Simulation summary

Calculations on SrIr2Zn in R-3m with GGA-PBEsol yield a resistivity–mean free path product in the basal plane of 15.24 10⁻¹⁶ Ω m² and a VRH Poisson's ratio of 0.331.

Calculations on C$_{5}$GeSi$_{4}$ in R3m with HISS yield a computed VBM–CBM gap of 2.53 eV.

Calculations on BeO in P42/mnm (+4.5% uniaxial strain along [100]) with r²SCAN yield a strain energy of 12.77 meV per atom and a uniaxial stress (+ tensile, − compressive) of 12.96 GPa.

With r²SCAN, we obtain for the Ti-Nb-Pd compound Ti$_{3}$NbPd$_{2}$ in P4/mmm a cell parameter a of 3.228 Å, a c of 9.291 Å, a theoretical density of 7.705 g/cm^3, a mean nearest-neighbour distance of 2.734 Å and an avg. distance from Pd to its 14 NNs of 2.934 Å.

With GGA-PBEsol, we obtain for Ga4SiGe3O14 in R-3m a computed E$_{g}$ (direct) of 1.047 eV.

With GGA-PBEsol, we obtain for the Nb-Ag-Co-Ni compound NbAgCo$_{3}$Ni in R3m (+1.5% biaxial strain parallel to (0001), zero out-of-plane strain) (remark: without LO-TO splitting) a maximum zone-center phonon frequency (no LO-TO splitting) of 372 cm^-1.

With HSE, we obtain for C$_{2}$CaN$_{2}$Se$_{2}$ in C2/c (+3.6% axial strain in the [010] direction) a lowest optical phonon frequency at Γ (imaginary shown as negative) of 43.03 cm^-1.

With DFT-LDA, we obtain for χ-Co$_{3}$W (-1% axial strain in the [0001] direction) a computed VBM–CBM gap of 0.00 eV.